| compound | space group | method | remark | result |
|---|---|---|---|---|
| Ti4ZnN2 | Cmcm | r2SCAN+rVV10 | - | W_ad on Cu(111) (r²SCAN+rVV10) 3.13 J m-2 |
| Sc3InN(110)/lanthanum tantalate (100) interface | - | r2SCAN+rVV10 | - | shortest distance across the interface 1.98 Å; interface dipole (ID) 0.605 eV |
| Ga0.8125Al0.1875As/Al0.125Ga0.875As0.625P0.375 heterojunction, coherently strained to (001)-oriented AlAs | - | HSE06 + spin-orbit coupling | - | CBM of Al0.125Ga0.875As0.625P0.375 relative to Ga0.8125Al0.1875As 0.130 eV; VBM of Ga0.8125Al0.1875As relative to Al0.125Ga0.875As0.625P0.375 0.0609 eV; calculated band gap E_g of Ga0.8125Al0.1875As 1.51 eV; calculated band gap E_g of Al0.125Ga0.875As0.625P0.375 1.70 eV |
| sodium chloride (100)/tungsten diselenide (0001) interface | - | r2SCAN+rVV10 | - | ideal work of separation 0.238 J m-2; shortest distance across the interface 3.62 Å; interface dipole (ID) -0.0338 eV |
| beryllium(0001)/silver sulfate (001) interface | - | r2SCAN+rVV10 | this method failed a lab check: work of separation | ideal work of separation 1.38 J m-2 |
| amorphous Si0.7Y0.3O1.59N0.18 on GaN | - | r2SCAN with hybrid band edges | a learned potential made the glass; this method failed a lab check: barrier for electrons | CBM of Si0.7Y0.3O1.59N0.18 relative to GaN 3.25 eV |
| gold(110)/strontium hafnate (001) interface, fit 2 | - | r2SCAN+rVV10 | this method failed a lab check: work of separation | ideal work of separation 1.15 J m-2 |
| antimony(0001) in contact with magnesium fluoride (110) (rutile structure) | - | r2SCAN+rVV10 with HSE06 band edges | - | Schottky barrier to the conduction band 2.83 eV |